First-principles data

compound	symmetry	method	result
Cu3AgZn4	Im-3m	r²SCAN	average volume per atom 13.3 Å³/atom
Li2Mn3F12	C2	PBE	total magnetic moment per atom 0.65 Bohr magnetons per atom
NaHgP	P63/mmc	HSE06	average volume per atom 23.3 Å³/atom
CNCl	Pmmn	r2SCAN+rVV10	enthalpy of formation 0.31 eV atom⁻¹